Calculated properties

When intermetallic Ti5Nb in P6/mmm, hexagonal is calculated with hybrid DFT (HSE06), the D(E) averaged from about 0.2 eV below to about 0.2 eV above E_F is 0.632 states/eV per atom.
We ran hybrid DFT (HSE06) on intermetallic CrNb4 in C2/m, monoclinic and found that its D(E) averaged from about 0.2 eV below to about 0.2 eV above E_F is 0.791 states/eV per atom.
When intermetallic Mo6SnPb in Pm-3, cubic ((001) plane strained biaxially by +0.75%) is calculated with DFT (r2SCAN), the D(E) averaged from about 0.2 eV below to about 0.2 eV above E_F is 0.560 states/eV per atom, the strain energy is 2.332 meV per atom and the direction-averaged in-plane stress σ_ip (positive for tension) is 3.144 GPa.
We ran DFT-PBEsol on intermetallic ZrTl2Ga in I4/mmm, tetragonal and found that its D(E) averaged from about 0.2 eV below to about 0.2 eV above E_F is 0.340 states/eV per atom and its average Fermi velocity is 6.876 10⁵ m/s.
When intermetallic Ag5Al in Cmmm, orthorhombic (constrained to the Pt5Al lattice) is calculated with MS-B86bl, the D(E) averaged from about 0.2 eV below to about 0.2 eV above E_F is 0.275 states/eV per atom.
When intermetallic WMoCo in Imm2, orthorhombic is calculated with vdW-DF-cx, the D(E) averaged from about 0.2 eV below to about 0.2 eV above E_F is 1.215 states/eV per atom and the average Fermi velocity is 2.576 10⁵ m/s.
When Mo4AlGeC2 in P-6m2 (-1.2% biaxial strain in the (10-10) plane) is calculated with DFT-PBEsol, the D(E) averaged from about 0.2 eV below to about 0.2 eV above E_F is 0.546 states/eV per atom, the strain energy is 4.692 meV per atom and the direction-averaged in-plane stress σ_ip (positive for tension) is -4.915 GPa.
We ran r2SCAN+rVV10 on PtNi3Se6 (platinum nickel selenide) in R3, rhombohedral and found that its D(E) averaged from about 0.2 eV below to about 0.2 eV above E_F is 0.528 states/eV per atom.
We ran r2SCAN-L on MnTeS2 in R-3m, rhombohedral ((0001) plane strained biaxially by +1%) and found that its D(E) averaged from about 0.2 eV below to about 0.2 eV above E_F is 0.748 states/eV per atom, its average Fermi velocity is 3.576 10⁵ m/s, its DOS spin polarization near E_F is -41.77 % and its maximum local spin moment is 2.149 μ_B.
We ran DFT-PBEsol on intermetallic NbW8 in I4/mmm, tetragonal (+3% biaxial (001) strain at constant perpendicular cell length) and found that its D(E) averaged from about 0.2 eV below to about 0.2 eV above E_F is 0.418 states/eV per atom, its strain energy is 58.78 meV per atom and its direction-averaged in-plane stress σ_ip (positive for tension) is 18.61 GPa.
When lanthanum titanium trioxide in Imma, orthorhombic (constrained to the LaGaO3 lattice) is calculated with optB86b-vdW, the D(E) averaged from about 0.2 eV below to about 0.2 eV above E_F is 0.440 states/eV per atom.
When intermetallic FeIr4Zn2Sn in P4/mmm, tetragonal is calculated with PBEsol+SOC, the D(E) averaged from about 0.2 eV below to about 0.2 eV above E_F is 0.270 states/eV per atom, the maximum local spin moment is 3.136 μ_B and the maximum magnitude of the site-projected orbital moment is 0.083 μ_B.
When intermetallic Ni3In4Sn in P4mm, tetragonal (under uniaxial strain of +2.25% in the [110] direction) is calculated with DFT (r2SCAN) (remark: doubtful), the D(E) averaged from about 0.2 eV below to about 0.2 eV above E_F is 0.468 states/eV per atom.
When CrV2MoO6 (chromium vanadium molybdenum oxide) in R3, rhombohedral ((0001) plane strained biaxially by -1.6%) is calculated with MS0 (remark: doubtful), the D(E) averaged from about 0.2 eV below to about 0.2 eV above E_F is 0.508 states/eV per atom, the DOS spin polarization near E_F is 24.52 % and the maximum local spin moment is 2.561 μ_B.
When intermetallic TiRh7 in Fm-3m, cubic ((110) plane strained biaxially by +1%) is calculated with DFT (r2SCAN) (remark: doubtful: the k-mesh, or the interpolation on it, may be too coarse), the D(E) averaged from about 0.2 eV below to about 0.2 eV above E_F is 0.865 states/eV per atom.
We ran vdW-DF-cx on intermetallic Ca3ScAu4 in P4/mmm, tetragonal ((001) plane strained biaxially by -4.5%) and found that its D(E) averaged from about 0.2 eV below to about 0.2 eV above E_F is 0.665 states/eV per atom.
We ran DFT (LDA) on ScBN2 in P21/m, monoclinic and found that its D(E) averaged from about 0.2 eV below to about 0.2 eV above E_F is 0.360 states/eV per atom.
We ran DFT (LDA) on CoGe in P63/mmc (started as P63/mmc) and found that its D(E) averaged from about 0.2 eV below to about 0.2 eV above E_F is 0.566 states/eV per atom and its average Fermi velocity is 4.861 10⁵ m/s.
When intermetallic Co7In in Fm-3m, cubic is calculated with TASK (remark: doubtful), the D(E) averaged from about 0.2 eV below to about 0.2 eV above E_F is 1.065 states/eV per atom.
We ran hybrid DFT (HSE06) on Sr2FePbO6 (strontium iron lead oxide) in I4/m, tetragonal (remark: not the ground state) and found that its D(E) averaged from about 0.2 eV below to about 0.2 eV above E_F is 0.054 states/eV per atom, its DOS spin polarization near E_F is 90.90 % and its maximum local spin moment is 3.473 μ_B.
We ran DFT (r2SCAN) on intermetallic FeNiPt2 in P-1, triclinic and found that its D(E) averaged from about 0.2 eV below to about 0.2 eV above E_F is 0.575 states/eV per atom, its DOS spin polarization near E_F is -51.22 % and its maximum local spin moment is 3.403 μ_B.
We ran hybrid DFT (HSE06) on Sc2SnSb (scandium tin antimonide) in Cmcm, orthorhombic and found that its D(E) averaged from about 0.2 eV below to about 0.2 eV above E_F is 0.286 states/eV per atom, its G_VRH is 37.62 GPa, its Hill Young's modulus E_H is 96.30 GPa, its ν (Hill average) is 0.280, its longitudinal sound speed in the polycrystalline material is 4.689 km/s and its transverse sound velocity v_t of the polycrystalline aggregate is 2.592 km/s.
We ran DFT (LDA) on intermetallic VPt3 in P63/mmc, hexagonal (in the ferromagnetic phase) and found that its D(E) averaged from about 0.2 eV below to about 0.2 eV above E_F is 1.236 states/eV per atom, its DOS spin polarization near E_F is 6.70 % and its maximum local spin moment is 0.279 μ_B. In the lab, VPt3 (phase not stated) shows an ordered moment of 1 μB (for V, 1.7 K, atomically ordered).
When YC in P-6m2 is calculated with DFT (r2SCAN), the D(E) averaged from about 0.2 eV below to about 0.2 eV above E_F is 0.866 states/eV per atom, the average Fermi velocity is 3.890 10⁵ m/s and the relative energy E_rel (reference: Cmcm structure) is 346.6 meV per atom.